crystal  symmetry  case  functional  remark  formation energy relative to that of Cl's most stable site (extreme Al-rich limit, where a native defect costs no energy) [eV]  formation energy relative to that of Cl's most stable site (extreme Re-rich limit, where a native defect costs no energy) [eV]  formation energy relative to that of Cl's most stable site (chemical potentials midway between their two extremes) [eV]
Al6Re  No. 63  off-center substitutional Cl at the Al site, Al 8e site  RPBE  not checked against measurements; a lower pair with a displaced host atom isn't counted  1.52  0.31  0.52